{"formula": "amorphous In-Ga-Zn-O (In:Ga:Zn = 1:1:4)", "case": "O atom (bonded to 2 In and 2 Zn; 3.21 Å from the defect) at interstitial H (charge +1; as a hydroxyl; nearest metals Zn at 2.5 Å, In at 2.6 Å, Ga at 2.7 Å, In at 2.8 Å and Zn at 2.9 Å)", "xc": "r²SCAN", "remark": "such values missed their lab check; a learned potential made the glass", "¹⁷O QCC (C_Q) [MHz]": -1.68, "EFG asymmetry parameter η": 0.88}
{"formula": "e + TaHCl → Cl + TaH+ + 2e (dissociative ionization, gas phase)", "xc": "ωB97M-V//ωB97X-D3(BJ)", "remark": "not checked against measurements; a ground state's spin is unsure", "thermochemical threshold at 0 K [eV]": 12.05}
{"formula": "a-InGaZnO4 (cooling rate 3 K/ps)", "case": "In atom (bonded to 6 O and 1 H; to 7 O without the defect; 2.03 Å from the defect) at an O vacancy holding two H (charge 0; as two H on metals; the missing O was bonded to 3 In and 1 Zn; nearest metals Zn at 1.9 Å, In at 2.2 Å, In at 2.2 Å, In at 2.3 Å and Ga at 3.1 Å)", "xc": "r²SCAN", "remark": "not checked against measurements; a learned potential made the glass; with the core hole its sign may differ", "initial-state In 1s binding energy relative to the average for indium in the defect-free film [eV]": 0.06, "change in the atom's initial-state In 1s binding energy on introducing the defect [eV]": 0.33}
{"formula": "beta-silicon nitride", "case": "point defect N_{i}, charge -2, spin 1/2, about C1 symmetry, nucleus: N with 3 Si at 1.70 to 1.86 Å, 2.07 Å from the atom with the most spin", "xc": "HSE06", "remark": "this charge is never the stable one", "site-projected net spin of p character (PAW sphere) [electrons]": 0.250}
{"formula": "Al(100) + 0.8 H/nm² (adsorbed on the bare surface)", "case": "1.27 nm² cell", "xc": "r2SCAN+rVV10", "remark": "this method missed its lab check on level shifts", "work function [eV]": 4.41, "Δφ vs. the unmodified surface [eV]": -0.01}
{"formula": "adsorbed CHCH(C)O on Rh(211)", "xc": "optB88-vdW//rev-vdW-DF2", "remark": "the same calculation in rev-vdW-DF2 missed its lab check", "E_form (ref. CH4(g), H2O(g), H2(g)) [eV]": 3.87}
{"formula": "amorphous ternary oxide containing indium and zinc in a mole ratio of 1 to 5", "case": "O atom (neighbours Zn at 1.97 Å (which has 4 O), Zn at 1.98 Å (5 O), Zn at 2.07 Å (4 O), In at 2.16 Å (5 O); 2.86 Å from the defect) at an O vacancy (charge +2; the missing O was bonded to 2 In and 2 Zn; nearest metals In at 1.8 Å, Zn at 2.2 Å, Zn at 2.5 Å, In at 2.9 Å and Zn at 3.2 Å)", "xc": "r²SCAN", "remark": "not checked against measurements; a learned potential made the glass; without the cell's charged background, about 0.2 eV higher per unit of positive charge; with the core hole its sign may differ", "initial-state O 1s binding energy relative to the average for oxygen in the defect-free film [eV]": -0.06, "change in the atom's initial-state O 1s binding energy on introducing the defect [eV]": 0.39}
{"formula": "indium phosphide", "sg": "P63mc, No. 186", "case": "I2 stacking fault on (0001)", "xc": "LDA on r2SCAN geometries", "electron potential-energy step across the fault, towards the cation face [eV]": -0.018}
{"formula": "cubic Laves phase LaOs2", "case": "r2SCAN structure", "xc": "r2SCAN+SOC", "Sharvin conductance per unit area through the (001) plane [×10¹⁵ S/m²]": 0.649, "Sharvin conductance per unit area through the (110) plane [×10¹⁵ S/m²]": 0.637, "Sharvin conductance per unit area through the (111) plane [×10¹⁵ S/m²]": 0.632}
{"formula": "nickel monoaluminide", "sg": "Pm-3m, No. 221", "case": "anti-site disordering, long-range order parameter 0.00, where 1 is ordered and 0 random", "xc": "PBEsol", "remark": "the lattice partly rebuilt itself on relaxing; a cell changed shape, which a film might not allow", "density ρ [g cm⁻³]": 5.77, "volume dilatation referred to a perfect lattice of as many sites (uncertain by no less than 0.5 percentage points) [%]": 5.7}
{"formula": "layered hexagonal phase of AlN containing zinc at 25% and titanium at 25% of the cation sites, constrained to stay flat", "case": "stress-free, one quasi-random Al24Zn12Ti12N48 cell", "xc": "PBEsol", "remark": "not checked against measurements", "relative energy (wurtzite phase = 0) [meV per formula unit]": 86.6}
{"formula": "gaseous Ru(CO)4(thf)", "case": "name: tetracarbonyl(tetrahydrofuran)ruthenium", "xc": "ωB97X-D3(BJ)", "Hirshfeld charge q(Ru) [e]": 0.17, "lowest carbonyl ligand Hirshfeld charge q(CO) [e]": -0.12, "most positive Hirshfeld fragment charge of any coordinated CO [e]": -0.06, "Hirshfeld charge on the tetrahydrofuran ligand [e]": 0.21}
{"formula": "wurtzite ZnO with uncompensated vacancies on 2.08% of the O sites", "case": "stress-free, Zn48O47 cell", "xc": "r²SCAN", "remark": "not checked against measurements", "static k value perpendicular to the c-axis at fixed strain": 9.12, "clamped static relative permittivity along the c axis": 9.93}
{"formula": "OH-terminated α-Al2O3(0001) with a bridging-OH coverage of 15.3 per nm²", "case": "reaction O-H* + Hf(OtBu)4 → O-Hf(OtBu)3* + tBuOH (first ligand exchange), 1.37 nm² cell", "xc": "HSE06-D3(BJ)//r2SCAN+rVV10", "remark": "r2SCAN+rVV10 missed its lab check on barriers; crowded by its periodic images", "activation barrier from the adsorbed state [eV]": 0.45, "ΔETS with reactants at infinite separation as reference [eV]": -1.47, "Eb,rev referenced to the adsorbed products [eV]": 0.64}
{"formula": "β-ZrF4(100) with one ZrF4 adunit", "case": "ligand transfer F* + TiCl4 → Cl* + TiFCl3, which hands Cl to the added Zr atom (originally bonded to 6 F), 1.54 nm² cell", "xc": "r2SCAN+rVV10", "remark": "the saddle may be that of another motion", "ZPE correction to the activation energy from the adsorbed state [eV]": -0.01, "zero-point correction to the apparent activation barrier, measured from the separated reactants [eV]": 0.03}
{"formula": "gas-phase reaction HfCpCl3 + Si(O)(OSiH3)2 → Hf(OSiCl(OSiH3)2)CpCl2", "case": "second reactant: a molecular model of a silanone, which is an Si=O; surface modeled: silica", "xc": "ωB97X-D3(BJ)", "distance between the Hf and Cl atoms of the reacting bond in the first reactant [Å]": 2.35, "Mayer's bond order for the reacting hafnium-chlorine bond in the first-listed reactant": 1.10, "Hirshfeld charge of Hf in the first reactant [e]": 0.56}
{"formula": "cyclo[CCCH(O)CHCHCH]* → cyclo[CCCCH(O)CHCH]* + H* on Mo(321)", "xc": "optB88-vdW//rev-vdW-DF2", "remark": "not checked against measurements", "reaction energy with each species adsorbed separately [eV]": 0.07}
{"formula": "tetragonal (P42/nmc) HfO2:La,F with La at a cation-site fraction of 3.12% and F at an anion-site fraction of 1.56%", "case": "stress-free, one quasi-random Hf31LaO63F cell", "xc": "r²SCAN", "remark": "the same calculation in r2SCAN+rVV10 missed its lab check", "energy relative to the polar orthorhombic Pca2_1 phase [meV per formula unit]": 70.3}
{"formula": "BN", "sg": "F-43m", "case": "O on N's site next to a vacancy of B, charge -2, C3v symmetry, atom: the defect's O, with 3 B as neighbours", "xc": "RPBE at r2SCAN's lattice", "highest single-atom vibrational wavenumber with all other atoms frozen [cm-1]": 736}
{"formula": "N-doped amorphous In-Ga-O (one N_O, In:Ga = 2:1)", "case": "charge 0, with N bonded to Ga at 1.91 Å, Ga at 1.93 Å, In at 2.23 Å", "xc": "r²SCAN", "remark": "a learned potential made the glass", "Bader charge on that N atom [e]": -1.19}
{"formula": "S interstitial at the asymmetric 70° (10 -6 -4 1)/(8 -6 -2 -9) grain boundary in hcp Ru", "case": "site ranked 3 of 76 from the most stable by a learned potential, 0.99 solute atoms per nm²", "xc": "RPBE", "remark": "not checked against measurements", "segregation energy vs. lowest-energy bulk site in Ru (E_seg < 0: bound) [eV]": -2.53}
{"formula": "gas-phase reaction [InCl2(OtBu)]2 → 2 InCl2(OtBu)", "xc": "a collision-limit estimate on ωB97M(2)//PBE0-D3(BJ)", "remark": "not checked against measurements", "upper-bound log10 k(p→∞) at 200 °C, with k in s⁻¹": -8.4, "upper-bound log10 k(p→∞) at 300 °C, with k in s⁻¹": -3.3, "upper-bound log10 k(p→∞) at 400 °C, with k in s⁻¹": 0.3}
{"formula": "titanium disilicide", "sg": "Fddd, No. 70", "case": "C54 structure, axes b < a < c, in tension along [100], other stresses relaxed", "xc": "RPBE", "remark": "the same calculation in r2SCAN missed its lab check", "ideal tensile strength (first maximum of the true stress) [GPa]": 19.3}
{"formula": "gas-phase reaction tmeda → CH3N(CH3)CHCH2 + HN(CH3)2", "case": "tmeda: tetramethylethylenediamine", "xc": "ωB97M(2)//PBE0-D3(BJ)", "remark": "the same calculation in ωB97M-V missed its lab check on main-group barriers", "activation enthalpy ΔH‡ at 298 K, one step [kJ/mol]": 259.4}
{"formula": "CHNH on the Al-terminated (110) surface of Al3Ti", "xc": "optB88-vdW//rev-vdW-DF2", "remark": "the same calculation in rev-vdW-DF2 missed its lab check", "E_form (ref. CH4(g), NH3(g), H2(g)) [eV]": 1.15}
{"formula": "gaseous PH2(vinyl)", "case": "name: vinylphosphine", "xc": "PBE0-D3(BJ)//ωB97X-D3(BJ)", "remark": "not checked against measurements", "IP_vert [eV]": 9.63, "adiabatic IE [eV]": 8.53}
{"formula": "SiO2 (amorphous)", "case": "reaction Si-O + H2 → Si-H + H-O of one molecule with one Si-O bond, at one 1.64 Å bond picked for a low product, with the attacked Si bonded to 4 O, and the leaving O to 2 Si at an angle of 157° to the bond", "xc": "r2SCAN+rVV10", "remark": "this method missed its lab check on reaction energies; a learned potential made the glass", "reaction Gibbs energy at 25 °C and 1 bar partial pressure of each gas [eV]": 0.80, "reaction Gibbs energy at 400 °C and 1 bar partial pressure of each gas [eV]": 1.24, "reaction Gibbs energy at 900 °C and 1 bar partial pressure of each gas [eV]": 1.82}
{"formula": "polar orthorhombic ZrO2 (space group Pca2_1) with 6.25% of the cations replaced by Lu and 6.25% by Ta", "case": "stress-free, one quasi-random Zr28Lu2Ta2O64 cell", "xc": "r2SCAN+rVV10", "remark": "not checked against measurements", "calculated energy gap (counting any defect levels) [eV]": 4.14}
{"formula": "gaseous (COF)2⁺", "case": "doublet, cation of: oxalyl fluoride", "xc": "ωB97X-D3(BJ)", "carbon–fluorine bond length [Å]": 1.262, "carbon–oxygen bond length [Å]": 1.164, "C–C separation [Å]": 1.746}
{"formula": "intermediate in the aqueous cleavage of the Si-C bond of SiF3-CH3 (a cluster model of a low-k organosilicate) by HF2⁻", "case": "1 further explicit water, etchant at 1 mol/L, associative path; at this point: adduct", "xc": "B3LYP-D4/C-PCM", "Si-C bond distance (bond to the leaving group) [Å]": 1.861}
{"formula": "fcc Cu(110) with one adsorbed Al atom per cell", "case": "108 Å² surface cell", "xc": "PBEsol + Boltzmann transport", "remark": "the same calculation in r2SCAN missed its lab check", "fraction of drift momentum lost in surface scattering, 1 - p (0 if specular)": 0.335, "direction-averaged (ρ − ρ_bulk)·d per surface of a thick film [μΩ cm nm]": 4.39, "surface-scattering contribution to the resistivity–thickness product per surface, thick-film limit, current along [1-10] [μΩ cm nm]": 3.40, "surface-scattering contribution to the resistivity–thickness product per surface, thick-film limit, current along [001] [μΩ cm nm]": 5.39, "diffuse scattering cross section per defect [Å²]": 24.3, "increase in ρt over the clean surface, normalized to 1 defect per nm² [μΩ cm nm]": 3.18}
{"formula": "rutile TiO2 supercell (8 formula units) with 1 Sr and 2 Ta substituting for Ti atoms", "case": "lowest arrangement found, stress-free, space group Cm, the ideal rutile cell's axes a ≤ b", "xc": "PBEsol", "remark": "not checked against measurements; undoped rutile TiO2 comes out much too soft; includes local shifts around the defects", "mean polar displacement Δ_Ti along a [Å]": 0.090, "site-averaged Ti polar displacement δb [Å]": 0.090, "average polar shift of Ti in the c direction [Å]": 0.019}